Simulation summary

| Crystal | System | Functional | Remark | Result |
|---|---|---|---|---|
| pristine (1̄11) facet of monoclinic-phase HfO₂ | ordered monolayer of the thiol C11H22S (R-SH → RS* + H*, R = undec-10-enyl, H* on a surface anion), packing density 4.58 molecules/nm², 2 per supercell | rev-vdW-DF2 | protons moved, so the layer isn't quite the equation's product | number of gauche bonds in the tails 0 per cell; mean number of bonds to the surface 1 per molecule; mean bond length from the molecule's S to the surface's Hf 2.75 Å |
| bare (0001) surface of α-Al₂O₃ | ordered monolayer of the carboxylic acid C19H38O2 (R-COOH → RCOO* + H*, R = octadecyl, H* on a surface anion), packing density 5.11 molecules/nm², 1 per supercell | rev-vdW-DF2 | - | number of gauche bonds in the tails 0 per cell; mean number of bonds to the surface 1 per molecule; bond length from the molecule's O to the surface's Al 1.79 Å |